DFT results

| Crystal | Symmetry | Case | Theory | Remark | Result |
|---|---|---|---|---|---|
| GaIn2P3 | P-4m2, no. 115 | Va_P[0] (site 4 of 4), 24-site supercell | OFR2 | - | theoretical widest gap near the Fermi level 0.445 eV; theoretical gap between filled and empty levels 0.000 eV |
| H5MnRb3 | I4/mcm, no. 140 | Co_Mn, 1/4 substitution | DD-RSH-CAM | not the ground state | theoretical widest gap near the Fermi level 5.307 eV; theoretical gap between filled and empty levels 5.307 eV; net spin moment of the cell 18 μB; largest spin moment on one atom 3.977 μB |
| ordered Mg0.875Zn0.125O | Cm, no. 8 | - | r²SCAN+D3(BJ) | - | theoretical widest gap near the Fermi level 3.508 eV; theoretical gap between filled and empty levels 3.508 eV |
| ordered Hf0.25Zr0.5Ti0.25S2 | - | Va_S[0] (site 8 of 8) in a sheet, 36-site supercell | vdW-DF2 | - | theoretical widest gap near the Fermi level 1.299 eV; theoretical gap between filled and empty levels 0.000 eV |